First-principles data

We ran PBEsol on the band of the wag of CH2 bonded to C and N (mixed with the umbrella of CH3 bonded to C; the lower in wavenumber of 2 such; one mode per cell) at the reacting site after the step O-H* + SiMe3(NEt2) → O-SiMe2(NEt2)* + CH4 on α-cristobalite SiO2(101) with 4.9 single silanols per nm² (1.6 nm² cell) (remark: such values missed their lab check in r2SCAN+rVV10; the product may have lower forms) and found that its harmonic normal-mode frequency is 1313 cm-1.
When interstitial F in ZrSiO4 [I41/amd] is calculated with HSE06 (remark: a lower state may be missing; the host's gap may be too narrow; the guest may have taken a host atom's site; this method missed its lab check), the (-/+) level relative to the valence band maximum is 2.20 eV and the (-/+) level's depth below the conduction band minimum is 4.26 eV.
We ran r²SCAN+rVV10//rev-vdW-DF2 on SiI$_3$CH$_3$(ads) → SiI$_2$CH$_3$(ads) + I(ads) on C54-TiSi$_2$(131) (Si/Ti termination, a < b < c) (remark: the same calculation in rev-vdW-DF2 missed its lab check; it probably has a faster way to split; further bonds break past the saddle) and found that its E$_a$,app (from the gas-phase reactant) is -2.61 eV.
We ran r²SCAN on an O atom (bonded to 3 Ga; 2.37 Å from the defect) at interstitial H (charge -1; as a hydroxyl; nearest metals Ga at 2.3 Å, Ga at 2.4 Å, Ga at 2.4 Å, Zn at 2.7 Å and Ga at 3.1 Å) in amorphous Ga-Zn oxide (Ga:Zn = 5:1) (remark: not checked against measurements; a learned potential made the glass; metals trap two of the electrons; includes a lasting rearrangement of the glass; without the cell's charged background, about 0.2 eV higher per unit of positive charge; with the core hole its sign may differ) and found that its initial-state O 1s core-level shift (CLS) from the mean O binding energy in the defect-free film is -0.21 eV and its initial-state ΔBE(O 1s) vs. the same atom without the defect is -0.52 eV.
When a Zn atom (bonded to 4 O; 3.73 Å from the defect) at an O vacancy holding one H (charge -1; as H on metal; the missing O was bonded to 1 Ga and 3 Zn; nearest metals Zn at 1.5 Å, Ga at 1.7 Å, Zn at 2.0 Å, Zn at 2.3 Å and Ga at 3.4 Å) in amorphous In-Ga-Zn oxide (In:Ga:Zn = 1:3:6) is calculated with r²SCAN (remark: such values missed their lab check; a learned potential made the glass; metals trap two of the electrons, and in HSE06 such forms are almost never as stable as charge +1), the ⁶⁷Zn NQCC (C_Q) is 25.7 MHz and the quadrupolar asymmetry is 0.25.
When an O atom (of a hydroxyl; neighbours Zn at 2.04 Å (which has 4 O), Zn at 2.13 Å (4 O), Zn at 2.17 Å (5 O); H at 0.975 Å; 0.97 Å from the defect) at interstitial H (charge +1; as a hydroxyl; nearest metals Zn at 2.4 Å, Zn at 2.4 Å, Zn at 2.5 Å, Zn at 2.8 Å and Zn at 2.8 Å) in amorphous InZnO_x (In/Zn = 1/5) is calculated with HSE06 on r²SCAN geometries (remark: such values missed their lab check; a learned potential made the glass), the C_Q (e²qQ/h) of ¹⁷O is -5.71 MHz and the quadrupolar asymmetry is 0.37.
When the complex formed by a F substitutional on O and an Al substitutional on Y in bixbyite Y$_2$O$_3$ (charge +1, on the Y site with 6 O at 2.25 to 2.33 Å, atom: Al with 4 O at 1.82 to 1.88 Å, part of the defect) is calculated with HSE06 ΔSCF on r²SCAN geometries (remark: such values missed their lab check, which had only other elements), the Al 2p core-level shift with respect to Al_Y in the 0 charge state is 0.19 eV.
We ran RPBE//rev-vdW-DF2 on the elementary step Ni(CH$_3$CH(CH$_3$)NCHCHNC(CH$_3$)CH$_3$)(ads) → Ni(ads) + CH$_3$CH(CH$_3$)NCHCHNC(CH$_3$)CH$_3$(ads) on the Ni(111) surface (remark: DFT didn't follow the whole path) and found that its activation barrier relative to the adsorbed reactant is 1.11 eV.
When the bound He–vacancy pair, with the vacancy on the Ti site, in TiAl [P4/mmm, #123] is calculated with r²SCAN+rVV10 on rescaled r²SCAN geometries (remark: not checked against measurements; run without spin, though r2SCAN would give the crystal moments), the log10 of the vacancy-to-host-atom ratio at which half of the helium is trapped at 100 °C is -33.8, the log10 of the vacancy-to-host-atom ratio at which half of the helium is trapped at 400 °C is -18.8 and the log10 of the vacancy-to-host-atom ratio at which half of the helium is trapped at 800 °C is -11.9.
When a shorted capacitor of wurtzite Al0.67Sc0.33N (0001) between W(110) electrodes (8 cation planes thick, ordered alloy with zigzag chains of the rarer cation, bcc W strained to fit the film, abrupt single-domain model, with 2/3 N added for each outermost cation at its top interface) is calculated with PBEsol on r²SCAN+rVV10 geometries (remark: not checked against measurements; an electrode reconstructed), the ferroelectric modulation of the two-interface mean electron barrier (P↑ minus P↓) is -0.17 eV and the E$_{up}$ − E$_{down}$ per unit area is -1.65 J/m².
We ran LAK on r²SCAN geometries on an O atom (bonded to 2 In and 1 Ga at 1.82 to 2.13 Å) in amorphous In-Ga-Zn oxide (In:Ga:Zn = 10:1:1) (defect-free, quenched sample 5) (remark: such values missed their lab check; a learned potential made the glass) and found that its C_Q (e²qQ/h) of ¹⁷O is 5.41 MHz.
When the reaction Si-H* + Cu(hfac)(vtms) → Si-Cu(vtms)* + Hhfac (ligand exchange on a hydrogen-ended surface; vtms = vinyltrimethylsilane) on Si(100)-(2×1), with one H on each dimer atom (1.18 nm² cell) is calculated with HSE06-D3(BJ)//r²SCAN+rVV10 (remark: not checked against measurements), the E$_{ads}$ before reaction (negative = bound) is -0.88 eV, the ΔE$_{rxn}$ (separated reactants → separated products) is 0.43 eV, the ΔE from infinitely separated reactants to infinitely separated products for the best of the sites tested is 0.33 eV, the energy of reaction with all products still adsorbed, relative to the isolated reactants is -0.09 eV and the E$_{des}$ of the gas-phase product is 0.52 eV.
When a near-interface N vacancy complexed with 2 H atoms at Al$_2$O$_3$/GaN(0001) (distance from interface 2 0.9 Å, within GaN, (000$\bar{1}$) N-face in contact with Al$_2$O$_3$) is calculated with HSE06 (remark: one site in one model), the M$_{tot}$ (spin) for charge state 0 is 1 μB and the largest local magnetic moment by Hirshfeld analysis, on Ga, charge state 0 is 0.24 μB.
We ran HSE06 on a Pd substitutional on Si in zinc-blende Si$_{0.5}$Ge$_{0.5}$ (an ordered alloy, charge +1, spin 1/2, about C3v symmetry, nucleus: Si with 4 Ge at 2.39 to 2.41 Å, 6.19 Å from the atom with the most spin, mean of 3 alike) (remark: sensitive to the k-mesh; the isotropic part lacks core polarization) and found that its ²⁹Si principal hyperfine coupling constant (smallest in magnitude) is -13.5 MHz, its intermediate-magnitude principal value of the ²⁹Si hyperfine tensor is -14.1 MHz and its largest-magnitude principal component of A(²⁹Si) is -26.9 MHz.
When an In atom (bonded to 5 O; to 6 O without the defect; 2.14 Å from the defect) at an O vacancy (charge +2; the missing O was bonded to 4 In; nearest metals In at 2.1 Å, In at 2.1 Å, In at 2.6 Å, In at 3.0 Å and In at 3.5 Å) in amorphous In2O3 is calculated with HSE06 on r²SCAN geometries (remark: such values missed their lab check, which had only other elements; a learned potential made the glass), the ¹¹⁵In quadrupolar coupling constant C_Q is 224 MHz.
When Pb-substituted InP (F-43m, 3.12% Pb occupancy on the In site, 6.1×10²⁰ cm⁻³) (neutral dopant repeated periodically, cell clamped at the dopant-free r2SCAN+rVV10 lattice, SO coupling ignored) is calculated with LAK on r²SCAN geometries (remark: not checked against measurements; its carriers are neither clearly free nor bound), the mean energy of the minority-spin Pb s level in the conduction band (above the valence band edge) is 1.67 eV, the bottom of the minority-spin Pb s level in the conduction band (above the valence band edge) is 1.54 eV, the top of the minority-spin Pb s level in the conduction band (above the valence band edge) is 1.73 eV, the filling of the minority-spin Pb s level in the conduction band is 0.0 % and the share on Pb of the minority-spin Pb s level in the conduction band is 28 %.